Computed values

| Crystal | Space group | System | Functional | Result |
|---|---|---|---|---|
| orthorhombic Hf2ZrN4 | Pnma | - | r2SCAN+rVV10 | modulus of rigidity (G) 110 GPa; Young's modulus E 283 GPa |
| tetragonal BiAlTeCl4 | I-4 | - | HSE06 | theoretical electronic band gap 2.83 eV |
| monoclinic Sr2NiUO6 | P21/c | (11-3)-oriented surface | r2SCAN+U | E_surf 1.07 J/m² |
| TlSbO4 | P21/c | - | r2SCAN | E_form -1.24 eV/atom |
| hexagonal ZrReSi | P-62m | - | r2SCAN | net magnetization 0.00 μB/atom |
| LaAsP4 | P21/m | - | AMSET without the carriers' screening of phonons (r2SCAN's bands fitted to HSE06's, with spin-orbit coupling) | thermoelectric power from AMSET for 10¹⁹ electrons/cm³ at 900 K -335 uV/K; polar optical phonon scattering rate of electrons in the pure crystal at 900 K 75.9 per ps |
| RbCuBr2 | C2/c | (22-1) surface | r2SCAN+rVV10 | E_surf 0.22 J/m² |
| MnP-type MoAs | - | - | r2SCAN | mass density 8.72 g/cm^3; energy relative to competing phases 44 meV atom⁻¹; atomization energy per atom 4.52 eV/atom; N(EF) 0.51 per eV per atom |